DFT results

| compound | symmetry | system | theory | remark | dipolar hyperfine coupling constant of ¹⁸¹Ta (T in A∥ = a_iso + 2T) [MHz] |
|---|---|---|---|---|---|
| monoclinic zirconia | P21/c | aluminum–tantalum defect pair (Al_{Zr}–Ta_{Zr}), charge +1, spin 1/2, about C1 symmetry, nucleus: Ta with 7 O at 1.95 to 2.26 Å, part of the defect, 4.04 Å from the atom with the most spin | hybrid DFT (HSE06) | transition-metal guests' couplings missed their lab check; a lower, rearranged state exists; the isotropic part lacks core polarization; in a test radical the isotropic part was over 25% off the all-electron value | 0.26 |